initially bare Si(100), with buckled dimers (p(2×2)), after adsorbing 1.7 H per nm², 1.18 nm² cell; HSE06//r²SCAN+rVV10 (remark: r2SCAN+rVV10 missed its lab check on level shifts); shift of the vacuum level from the unmodified surface, relative to the potential deep in the slab -0.10 eV
amorphous HfO2 with an initial OH coverage of 6.7 nm⁻², after substitution of 3.3 OH/nm² by F, 1.20 nm² slab cell; r²SCAN+rVV10 (remark: a rebuilt layer, which a real surface needn't reach; one patch of a glass that a learned potential made); shift of the vacuum level from the unmodified surface, relative to the potential deep in the slab 1.16 eV